Simulation summary

crystal  symmetry  functional  E_AFM − EFM (RPA) [meV per magnetic atom]
Cr2 Ge2 Ni2 O9  P-3c1, trigonal  the RPA on the spins' coupling (on r2SCAN+U's orbitals)  -46